Crystal  System  Functional  Remark  net Mo loading per cycle at T = 200 °C [atoms/nm²]  net Mo loading per cycle at T = 300 °C [atoms/nm²]
thermal ALD of Mo on Mo(110) from MoF5, then N2H4  doses: 10 Pa for 2 s then 100 Pa for 10 s, with 5 s purges  a mean-field microkinetic model on RPBE//rev-vdW-DF2 (worse than guessing on published processes)  this model missed its lab check; saturation is unsure, as dense layers rebuild the surface; no growth of Mo; that may be false, as this functional puts deposition too far uphill  0.00  0.00